First-principles data

compound & symmetry & theory & result \\
\hline
Cu$_2$ZnSnTe$_2$Se$_2$ & C2 & r2SCAN+rVV10 & √⟨u_a²⟩ of Se at 298 K 0.103 Å; RMS atomic displacement (Se, b axis, 298 K) 0.106 Å; root mean square atomic displacement (Se, ∥ c, 298 K) 0.106 Å \\
yttrium chromate(V) & I4$_1$22 & r2SCAN+U & root mean square atomic displacement (Y, ∥ c, 298 K) 0.063 Å; root-mean-square displacement of yttrium perpendicular to the c axis at 298 K 0.073 Å; root mean square atomic displacement (Cr, ∥ c, 298 K) 0.057 Å; root-mean-square displacement of chromium perpendicular to the c axis at 298 K 0.071 Å; root mean square atomic displacement (O, ∥ c, 298 K) 0.084 Å; root-mean-square displacement of oxygen perpendicular to the c axis at 298 K 0.101 Å \\
Cu$_2$Al$_2$TeSe$_3$ & C2 & r²SCAN & √⟨u_a²⟩ of Te at 298 K 0.100 Å; RMS atomic displacement (Te, b axis, 298 K) 0.093 Å; root mean square atomic displacement (Te, ∥ c, 298 K) 0.096 Å; √⟨u_a²⟩ of Se at 298 K 0.094 Å; RMS atomic displacement (Se, b axis, 298 K) 0.096 Å; root mean square atomic displacement (Se, ∥ c, 298 K) 0.095 Å \\
BaZrGe2O7 & C2 & r²SCAN & √⟨u_a²⟩ of Ba at 298 K 0.085 Å; RMS atomic displacement (Ba, b axis, 298 K) 0.078 Å; root mean square atomic displacement (Ba, ∥ c, 298 K) 0.110 Å; √⟨u_a²⟩ of Zr at 298 K 0.062 Å; RMS atomic displacement (Zr, b axis, 298 K) 0.066 Å; root mean square atomic displacement (Zr, ∥ c, 298 K) 0.067 Å \\
RbCuMnTe2 & I-4m2 & r2SCAN+rVV10 & root mean square atomic displacement (Rb, ∥ c, 298 K) 0.163 Å; root-mean-square displacement of rubidium perpendicular to the c axis at 298 K 0.144 Å; root mean square atomic displacement (Cu, ∥ c, 298 K) 0.161 Å; root-mean-square displacement of copper perpendicular to the c axis at 298 K 0.152 Å; root mean square atomic displacement (Mn, ∥ c, 298 K) 0.128 Å; root-mean-square displacement of manganese perpendicular to the c axis at 298 K 0.123 Å \\
Sr$_2$BiGaS$_5$ & Cmc2$_1$ & r2SCAN+rVV10 & √⟨u_a²⟩ of Sr at 298 K 0.088 Å; RMS atomic displacement (Sr, b axis, 298 K) 0.122 Å; root mean square atomic displacement (Sr, ∥ c, 298 K) 0.109 Å; √⟨u_a²⟩ of Bi at 298 K 0.087 Å; RMS atomic displacement (Bi, b axis, 298 K) 0.098 Å; root mean square atomic displacement (Bi, ∥ c, 298 K) 0.105 Å \\
PSe & C2/m & r2SCAN+rVV10 & √⟨u_a²⟩ of P at 298 K 0.146 Å; RMS atomic displacement (P, b axis, 298 K) 0.104 Å; root mean square atomic displacement (P, ∥ c, 298 K) 0.138 Å; √⟨u_a²⟩ of Se at 298 K 0.151 Å; RMS atomic displacement (Se, b axis, 298 K) 0.097 Å; root mean square atomic displacement (Se, ∥ c, 298 K) 0.188 Å \\
InGa2Sb3 & Cc & r2SCAN+rVV10 & √⟨u_a²⟩ of In at 298 K 0.116 Å; RMS atomic displacement (In, b axis, 298 K) 0.116 Å; root mean square atomic displacement (In, ∥ c, 298 K) 0.118 Å; √⟨u_a²⟩ of Ga at 298 K 0.111 Å; RMS atomic displacement (Ga, b axis, 298 K) 0.110 Å; root mean square atomic displacement (Ga, ∥ c, 298 K) 0.110 Å \\
TiVO4 & Pmn21 & r2SCAN+U & √⟨u_a²⟩ of O at 298 K 0.084 Å; RMS atomic displacement (O, b axis, 298 K) 0.082 Å; root mean square atomic displacement (O, ∥ c, 298 K) 0.073 Å \\
MgPtTaO6 & P42nm & r²SCAN & root mean square atomic displacement (Mg, ∥ c, 298 K) 0.063 Å; root-mean-square displacement of magnesium perpendicular to the c axis at 298 K 0.075 Å; root mean square atomic displacement (Pt, ∥ c, 298 K) 0.047 Å; root-mean-square displacement of platinum perpendicular to the c axis at 298 K 0.052 Å; root mean square atomic displacement (Ta, ∥ c, 298 K) 0.059 Å; root-mean-square displacement of tantalum perpendicular to the c axis at 298 K 0.067 Å \\
Ti3NbC4 & Cmmm & r²SCAN & √⟨u_a²⟩ of Ti at 298 K 0.052 Å; RMS atomic displacement (Ti, b axis, 298 K) 0.052 Å; root mean square atomic displacement (Ti, ∥ c, 298 K) 0.053 Å; √⟨u_a²⟩ of Nb at 298 K 0.050 Å; RMS atomic displacement (Nb, b axis, 298 K) 0.050 Å; root mean square atomic displacement (Nb, ∥ c, 298 K) 0.048 Å \\
cervantite (antimony dioxide) & - & r²SCAN & √⟨u_a²⟩ of Sb at 298 K 0.066 Å; RMS atomic displacement (Sb, b axis, 298 K) 0.061 Å; root mean square atomic displacement (Sb, ∥ c, 298 K) 0.068 Å; √⟨u_a²⟩ of O at 298 K 0.078 Å; RMS atomic displacement (O, b axis, 298 K) 0.088 Å; root mean square atomic displacement (O, ∥ c, 298 K) 0.078 Å \\